Calculated properties

GGA-PBEsol predicts that Ag5Y (P4/mmm) has a bulk modulus of 97 GPa.